DFT results

When SZn (phase not stated) is measured, the electron mass is 0.28 m_e (at Γ). RPBE+D3 predicts that 8H-SZn (No. 186) has a CBM effective mass of 0.18 m_0.
rVV10 gives AlGa₃N₄ (No. 166) (under biaxial strain of +1.5% in the (0001) plane, other dimensions fixed) a CBM effective mass of 0.24 m_0.
PBEsol gives In2AlGaO6 (R3) a CBM effective mass of 0.23 m_0.
rev-vdW-DF2 predicts that Pb3AsPO8 (R3m) has a CBM effective mass of 0.61 m_0.